TiAu2 (space group I4/mmm), +2.4% uniaxial strain along [100] / PBEsol / net moment: 0.10 μB per atom
Ti$_2$NbZn (space group I4/mmm, No. 139) / r²SCAN / lattice constant a: 3.965 Å / lattice constant c: 8.324 Å / density: 6.446 g/cm³ / mean distance to the nearest neighbour: 2.804 Å
GaPO$_2$S$_2$ (space group P1, No. 1) / r²SCAN / mean electron mass: 0.90 electron masses
InAl$_5$ (space group P4/mmm, No. 123) / PET-OMAD-S (machine-learned potential) / energy of formation: 0.07 eV per atom
AgAl$_2$Te$_3$I (space group Cm, No. 8) / SCAN0 / computed smallest direct gap: 2.939 eV
Ca3YLu2Rh6 (space group Cmmm) / r2SCAN+D3(BJ)-ATM / energy of formation: -0.69 eV per atom
In$_3$AsO$_4$ (space group P6$_3$, No. 173) / r²SCAN / elastic constant C13: 9.72 GPa / elastic constant C33: 43.27 GPa / elastic constant C44: 16.52 GPa / Poisson's ratio (Hill average): 0.172 / longitudinal speed of sound in a polycrystal: 2.498 km/s / transverse speed of sound in a polycrystal: 1.572 km/s
Ti$_3$MoAl$_2$ (space group P$\bar{3}$m1, No. 164) / r²SCAN / resistivity times mean free path, ρλ (along c): 47.82 10⁻¹⁶ Ω m²